First-principles data

Calculations on Ca1 Mg8 Rh4 in I4/mmm with r²SCAN yield an unscreened Drude ħω_p of 4.45 eV, a lowest principal unscreened plasma frequency of 3.57 eV, a lowest bulk plasmon energy of 10.69 eV, a plasmonic quality factor −ε1/ε2 at 633 nm of 0.40, a percentage of solar radiation absorbed by an opaque slab of 38 % and a luminous transmittance of a 10 nm thick film of 36 %. Calculations on Cu3 K3 Nb2 Se8 in C2/c with r²SCAN+rVV10 yield a number of 3p electrons per potassium atom in filled states of 6.0, a band center ε_3p − E_VBM of occupied K states of -13.80 eV, a number of 3d electrons per copper atom in filled states of 9.7, a band center ε_3d − E_VBM of occupied Cu states of -2.07 eV, a number of 4d electrons per niobium atom in filled states of 4.1 and a number of 4p electrons per selenium atom in filled states of 4.7.